Computed values

When In$_6$Sb$_5$N (#157) ((0001) biaxial strain, ε$_∥$ = -3.6%, ε$_⊥$ = 0) is calculated with SCAN, the density of states N(E) averaged over approximately E$_F$ ± 0.4 eV is 0.094 states/eV per atom.

When a nanosheet of ZrSe$_2$ (zirconium diselenide) is calculated with RPBE, the in-plane ⟨Y$_{2D}$⟩ is 62.09 N/m.

We ran MACE-MPA-0 (machine-learned potential) on TaWS$_4$ (#164) (remark: doubtful: it includes the strain energy of another functional's geometry) and found that its ΔE$_f$ is -0.9 eV per atom.

When Pb2Hg2S3Se (R3m) is calculated with MACE-MPA-0 (machine-learned potential), the cell volume per atom is 33 Å^3/atom.

We ran PBEsol on TaHfC2 (R-3m) and found that its ρ$_{0λ}$ within the basal plane is 10.37 10⁻¹⁶ Ω m² and its ρλ along the c-axis is 9.457 10⁻¹⁶ Ω m².

We ran LDA on MgZn$_2$O$_3$ (#156) and found that its unit cell dimension a is 3.194 angstrom, its length of lattice vector c is 7.774 angstrom, its ρ$_{calc}$ is 4.909 g/cc and its average nearest-neighbor distance is 1.948 angstrom.

When ordered KI$_{0.5}$Br$_{0.5}$ (#123) is calculated with r²SCAN+D4 (remark: doubtful), the hole effective mass m$_h$* harmonically averaged over directions is 0.871 m0.

When zinc-blende cadmium sulphide (ε$_{biax}$ = +1.5% in the (110) plane) is calculated with PBE0, the calculated min. direct gap is 2.489 eV. In experiments on unstrained CdS (sphalerite, F-43m), the band gap is 2.42 eV (298 K).

When B2 ruthenium aluminide (ε_[001] = +1.2%, uniaxial) is calculated with LDA, the density of states N(E) averaged over approximately E$_F$ ± 0.2 eV is 0.806 states/eV per atom and the average v$_F$ is 5.479 10⁵ m/s.

We ran PET-MAD-S 1.6+D3(BJ) (machine-learned potential) on S (sulfur) (#152) and found that its Voigt–Reuss–Hill shear modulus is 7.15 GPa, its modulus of elasticity (Hill average) is 18.39 GPa, its elastic constant C$_{11}$ is 12.91 GPa, its elastic constant C$_{12}$ is 4.82 GPa, its elastic constant C$_{13}$ is 9.33 GPa and its elastic constant C$_{33}$ is 105.3 GPa. Experimentally, S (Fddd) has a Young's modulus of 19.5 GPa. Experimentally, S (amorphous, glassy) has a shear modulus of 2.1 GPa (273 K).

We ran optB88-vdW on Cs2NaInCl6 (Fm-3m) (-0.8% biaxial strain in the (001) plane) and found that its cell volume per atom is 29 Å^3/atom.

When Mn$_3$FeNi$_3$O$_8$ (#12) is calculated with PBE+U, the cell volume per atom is 11 Å^3/atom.